- Na2UTeO7 (space group Ama2): DFT (r2SCAN) m<sub>e</sub>* along a 37 m_e
- monoclinic Rb<sub>2</sub>WCl<sub>2</sub>F<sub>4</sub> (space group C2/m): r2SCAN+U electron effective mass along [010] 6.1 m_e
- triclinic C<sub>8</sub>H<sub>12</sub>O<sub>4</sub> (space group P-1): r2SCAN+rVV10 electron effective mass along an axis tilted 13 degrees from [01−1] 3.2 m_e, electron effective mass along an axis tilted 15 degrees from [011] 5.9 m_e, conduction-band effective mass 12° off the bc-plane normal 20 m_e
- Pd2GeO6 (space group Pnnm): DFT (r2SCAN) electron effective mass along [010] 0.58 m_e, electron mass parallel to the c-axis 0.89 m_e, m<sub>e</sub>* along a 4.6 m_e
- hexagonal Sm<sub>3</sub>FeAlS<sub>7</sub> (space group P6<sub>3</sub>): DFT (r2SCAN) electron mass parallel to the c-axis 1.9 m_e
- monoclinic C<sub>7</sub>H<sub>7</sub>Br (space group P2<sub>1</sub>): r2SCAN+rVV10 electron effective mass along [010] 2.4 m_e, electron effective mass m<sub>e</sub>* at 3° from a 2.8 m_e, electron effective mass along a direction 3° from the reciprocal axis c* 11 m_e
- tetragonal FrCuF<sub>4</sub> (space group P4/mbm): DFT (r2SCAN) electron mass m* in the basal (ab) plane 4.4 m_e, electron mass parallel to the c-axis 1.1 m_e
- tetragonal CeNpS<sub>4</sub> (space group P4/mmm): DFT (r2SCAN) electron mass m* in the basal (ab) plane 13 m_e, electron mass parallel to the c-axis 34 m_e
- orthorhombic CsCu<sub>2</sub>Br<sub>2</sub>Cl (space group Cmcm): r2SCAN+rVV10 m<sub>e</sub>* along a 0.36 m_e, electron effective mass along [010] 0.40 m_e, electron mass parallel to the c-axis 0.40 m_e
- C16H11F3N2O3 (space group P-1): r2SCAN+rVV10 electron effective mass m<sub>e</sub>* at 5° from a 11 m_e
- orthorhombic RbLiY<sub>2</sub>O<sub>4</sub> (space group Cmcm): DFT (r2SCAN) m<sub>e</sub>* along a 0.45 m_e, electron effective mass along [010] 0.99 m_e, electron mass parallel to the c-axis 1.6 m_e
- triclinic MnRhVSe<sub>4</sub> (space group P1): DFT (r2SCAN) conduction-band effective mass 28° off the bc-plane normal 0.49 m_e, electron effective mass along an axis tilted 4 degrees from [1−1−1] 0.55 m_e, electron effective mass along an axis tilted 2 degrees from [1−11] 1.9 m_e
- monoclinic TlSrO<sub>2</sub>Cl (space group P2<sub>1</sub>/m): DFT (r2SCAN) electron effective mass perpendicular to the ab plane 0.60 m_e, electron effective mass along [010] 0.73 m_e, m<sub>e</sub>* along a 0.81 m_e
- C16H15N3O2S (space group P-1): r2SCAN+rVV10 electron effective mass along an axis tilted 2 degrees from [1−11] 0.66 m_e, electron effective mass along an axis tilted 3 degrees from [1−1−1] 12 m_e
- tetragonal Ba<sub>5</sub>Y<sub>8</sub>Mn<sub>4</sub>O<sub>21</sub> (space group I4/m): r2SCAN+U electron mass m* in the basal (ab) plane 14 m_e, electron mass parallel to the c-axis 1.4 m_e
- orthorhombic RbHgNpTe<sub>3</sub> (space group Cmcm): r2SCAN+rVV10 m<sub>e</sub>* along a 0.20 m_e, electron mass parallel to the c-axis 0.36 m_e, electron effective mass along [010] 0.57 m_e
- LaZrSbO6 (space group P-31c): DFT (r2SCAN) electron mass m* in the basal (ab) plane 0.70 m_e, electron mass parallel to the c-axis 5.0 m_e
- orthorhombic YAlTe<sub>3</sub> (space group Ama2): r2SCAN+rVV10 m<sub>e</sub>* along a 0.20 m_e, electron mass parallel to the c-axis 0.96 m_e, electron effective mass along [010] 28 m_e
- monoclinic KNN (KNaNb<sub>2</sub>O<sub>6</sub>) (space group Pm): DFT (r2SCAN) electron effective mass along [010] 0.38 m_e, m<sub>e</sub>* (3° from [001]) 0.44 m_e, conduction-band effective mass 3° off the bc-plane normal 3.0 m_e
- monoclinic C<sub>12</sub>H<sub>19</sub>NO<sub>4</sub> (space group P2<sub>1</sub>): r2SCAN+rVV10 electron effective mass along [010] 2.9 m_e, electron effective mass m<sub>e</sub>* at 13° from a 14 m_e, electron effective mass along a direction 13° from the reciprocal axis c* 23 m_e
- Yb2Zn(SO4)2(TeO3)2 (space group P-1): DFT (r2SCAN) electron effective mass m<sub>e</sub>* at 12° from a 25 m_e, electron effective mass m<sub>e</sub>* (12° off the b-axis) 35 m_e
- Cs3CeSc2S6 (space group C2/m): r2SCAN+rVV10 electron effective mass along [010] 0.57 m_e, conduction-band effective mass 6° off the bc-plane normal 0.60 m_e, m<sub>e</sub>* (6° from [001]) 0.71 m_e
- orthorhombic BaCeCuS<sub>3</sub> (space group Cmcm): r2SCAN+rVV10 m<sub>e</sub>* along a 0.45 m_e, electron effective mass along [010] 0.80 m_e, electron mass parallel to the c-axis 1.1 m_e
- monoclinic SrCa(CO<sub>3</sub>)<sub>2</sub> (space group C2/c): DFT (r2SCAN) electron effective mass along a direction 16° from the reciprocal axis c* 1.3 m_e, electron effective mass along [010] 2.6 m_e, electron effective mass m<sub>e</sub>* at 16° from a 2.9 m_e